Within PET-MAD-S 1.6 (machine-learned potential), GaZn2PN4 (space group I-4) is found to have a lowest optical phonon at the zone centre (negative if imaginary) of 176.4 cm⁻¹. Nb2Ba2O7 (space group C2/m) was studied in MACE-MPA-0 (machine-learned potential), where its lowest optical phonon at the zone centre (negative if imaginary) equals 52.25 cm⁻¹. AlZn2Y2 (space group P4/mbm) was studied in PET-MAD-S 1.6 (machine-learned potential), where its lowest optical phonon at the zone centre (negative if imaginary) equals -65.69 cm⁻¹. Within MACE-MPA-0 (machine-learned potential), InSc4GeC2 (space group P-6m2) is found to have a lowest optical phonon at the zone centre (negative if imaginary) of 51.23 cm⁻¹. Within PET-OMAD-S (machine-learned potential), InSbTe4 (space group C2/m) is found to have a lowest optical phonon at the zone centre (negative if imaginary) of 45.76 cm⁻¹. Within SevenNet-0 (machine-learned potential), Cu2ThBa2Se5 (space group C2/m) is found to have a lowest optical phonon at the zone centre (negative if imaginary) of 36.98 cm⁻¹. Within PET-OMat-S (machine-learned potential), SrMgPd2Ga (space group I-4m2) is found to have a lowest optical phonon at the zone centre (negative if imaginary) of 89.74 cm⁻¹. GaCoRuTa (space group F-43m) was studied in SevenNet-0 (machine-learned potential), where its lowest optical phonon at the zone centre (negative if imaginary) equals 75.67 cm⁻¹. Ca3Hf2TaN6 (space group C2/m) was studied in DFT (PBEsol), where its lowest optical phonon at the zone centre (negative if imaginary) equals 92.90 cm⁻¹. Within PET-OMat-S (machine-learned potential), NiPtCo2 (space group I4/mmm) is found to have a lowest optical phonon at the zone centre (negative if imaginary) of 149.6 cm⁻¹. La3AuAg3 (space group Imm2) was studied in DFT (PBEsol), where its lowest optical phonon at the zone centre (negative if imaginary) equals 34.09 cm⁻¹. Ru3NbTi2 (space group P4/mmm) was studied in DFT (PBEsol), where its lowest optical phonon at the zone centre (negative if imaginary) equals 105.8 cm⁻¹.